First-principles data

formula  space group  case  functional  remark  magnetocrystalline anisotropy energy per unit film area (positive for an easy axis) [mJ/m²]
(0001) Fe2Co3 surface  R-3m, #166  8.1-Å-thick slab  DFT (LDA)  doubtful  1.340